YScPdAu (No. 38)
functional: r²SCAN
imaginary part of the interband dielectric function at 3 eV: 7.5
imaginary part of the interband dielectric function at 5 eV: 6.3

La₆ZnSi₂ (No. 71)
functional: r²SCAN
nearest-neighbour Si–Si distance: 2.38 Å
minimum La–Si interatomic distance: 3.08 Å
minimum La–Zn interatomic distance: 3.18 Å